DFT results

Crystal	Space group	Theory	MLIP-predicted bulk modulus (Reuss average) at 300 K [GPa]
HgInSbTe	R3m	PET-OMAD, Reuss's bound at 300 K, on a structure that the potential relaxed and DFT didn't	40.2
LaCuSi	P6_3/mmc	PET-OMat, Reuss's bound at 300 K, on a structure that the potential relaxed and DFT didn't	83.1
Zr5Bi3P	P6_3/mcm	a learned potential, Reuss's bound at 300 K, on a structure that the potential relaxed and DFT didn't	106.6
KLaS2	Fd-3m	a learned potential, Reuss's bound at 300 K, on a structure that the potential relaxed and DFT didn't	44.9
Rh4IrGe3	Pbam	a learned potential, Reuss's bound at 300 K, on a structure that the potential relaxed and DFT didn't	199.4
DyHg	Pm-3m	PET-OMat, Reuss's bound at 300 K, on a structure that the potential relaxed and DFT didn't	60.4
TbNi2P2	I4/mmm	a learned potential, Reuss's bound at 300 K, on a structure that the potential relaxed and DFT didn't	150.3
MoNi2B	Cmcm	a learned potential, Reuss's bound at 300 K, on a structure that the potential relaxed and DFT didn't	259.2
Li2CoCrO4	P2/m	a learned potential, Reuss's bound at 300 K, on a structure that the potential relaxed and DFT didn't	139.2
K4OBr2	C2/m	PET-MAD, Reuss's bound at 300 K, on a structure that the potential relaxed and DFT didn't	11.7
Y5Ge3	P6_3/mcm	PET-OMAD, Reuss's bound at 300 K, on a structure that the potential relaxed and DFT didn't	66.5
Li2MoZn7	Cmmm	a learned potential, Reuss's bound at 300 K, on a structure that the potential relaxed and DFT didn't	71.9
NaBF4	P6_222	a learned potential, Reuss's bound at 300 K, on a structure that the potential relaxed and DFT didn't	21.5
HfTi2C	Cmmm	PET-OMat, Reuss's bound at 300 K (on a structure that the potential relaxed and DFT didn't)	126
Zr3IrTe3	P6_3/m	a learned potential, Reuss's bound at 300 K, on a structure that the potential relaxed and DFT didn't	45
Y3Os	Pnma	a learned potential, Reuss's bound at 300 K, on a structure that the potential relaxed and DFT didn't	68.3